DFT results

Q: What does r2SCAN-D4//ωB97X-D3(BJ) give for the gas-phase EI fragmentation MoCl₂Br + e⁻ → [MoClBr]⁺ + Cl + 2e⁻ (remark: not checked against measurements)?
A: The thermodynamic threshold (T = 0 K) is 12.44 eV.

Q: What does r2SCAN+rVV10 give for an N atom (in C10H29N4Ta; bonded to 2 C and Ta) of reacted Ta(NtBu)(NMe2)3 (turned into C10H29N4Ta (with H2 from the slab, on O)) on α-cristobalite SiO2(101) with 4.9 single silanols per nm² (coverage 0.61 per nm²) (remark: other products may be lower)?
A: The bond distance R(N–C) is 1.45 Å, the bond distance R(N–Ta) is 2.00 Å and the vertical distance above the highest heavy atom of the adsorbate-free surface is 3.3 Å.

Task: estimate the r2SCAN+rVV10 result for the reaction C2H4(g) → C2H4* (addition to dangling bonds; one C atom bonds to each site) at the two atoms of one dimer (bare Ge and bare Ge) on otherwise H-covered Ge(001)-2×1 (2.56 nm² cell).
Answer: ΔZPE‡ (transition state minus adsorbed state) -0.02 eV, zero-point correction to ETS, with the separated reactants as the zero of energy 0.04 eV, ZPE shift of the initial-state adsorption energy (before reaction) 0.06 eV and ZPE correction to the reaction energy, separated reactants → product 0.09 eV

Q: What does r2SCAN-D4/SMD//B3LYP-D4 give for the Zn-O bond-breaking reaction between HCl and Zn(OH)(H₂O)₂-OGa(OH)₂(H₂O) in water (model cluster for oxides of In, Ga, Zn or Sn, including IGZO and ITO) (3 additional explicit water molecules, 1 M preassociated etchant, incoming ligand binds to the metal first) (remark: this method missed its lab check; the metal has fewer neighbors than in many solids, so may react far more easily than its film; the metal may hold too few waters; ωB97M-V's barriers on metals are below measured ones; forms with a further bridge, which can be much lower, were left out)?
A: The Gibbs energy of activation at 25 °C taken as the largest increase from the reactants or any preceding minimum is 21.7 kJ mol⁻¹ and the per-bond log10 TST rate (rate in s⁻¹) for 1 M preassociated etchant at T = 25 °C is 9.0.

Task: estimate the hybrid DFT (HSE06) result for Y/Nb co-substituted Pca2₁ HfO₂ (Y on 3.12% of cation sites, Nb on 3.12% of cation sites) (no applied stress, one SQS realization with cell contents Hf₃₀YNbO₆₄).
Answer: mean strain-clamped static permittivity, electronic plus ionic 21.5, long-axis (a) static dielectric constant, strain-clamped 18.9, static relative permittivity εr along the b axis at constant strain 23.3 and static relative permittivity εr along the polar c-axis at constant strain 22.2

Q: What does rev-vdW-DF2//r2SCAN+rVV10 give for the reaction CH3S* + H2O → MeSH + OH* at a full inhibitor layer of methanethiol (bound by MeSH → CH3S* + ½ H2; 6.1 per nm²) on clean Cu(111) surface (A = 1.48 nm² per cell) (remark: r2SCAN+rVV10 missed its lab check on layers' densities and losses; a higher saddle may lie on the way; a lower path may exist)?
A: The barrier height measured from the adsorbed state is 0.94 eV and the ΔETS (vs. separated reactants) is 0.69 eV.

Q: What does r2SCAN+rVV10 give for Ti(OiPr)4 adsorbed on hydroxylated monoclinic HfO2(-111), with 2.3 terminal OH and 2.3 bridging OH per nm² (coverage 0.57 per nm², intact) (remark: not checked against measurements)?
A: The adsorption energy (negative if bound) is -3.40 eV.

Q: What does harmonic transition-state theory on rev-vdW-DF2 give for the reaction Ru(Me-amd)2(CO)2* + H* → Ru(Me-amd)(CO)2* + HMe-amd* on Ru(10-11) (HMe-amd: N,N'-dimethylacetamidine, Me-amd: N,N'-dimethylacetamidinate) (remark: this method missed its lab check on barriers; the saddle is only one stage's, and another may be higher; DFT didn't follow the whole path)?
A: The base-10 logarithm of the per-site forward rate constant in s⁻¹ at 200 °C and unit coverages is -5.3, the base-10 logarithm of the per-site forward rate constant in s⁻¹ at 300 °C and unit coverages is -1.9, the base-10 logarithm of the per-site forward rate constant in s⁻¹ at 400 °C and unit coverages is 0.4 and the log10 of the backward rate constant in site⁻¹ s⁻¹ at 300 °C and unit coverages is -7.5.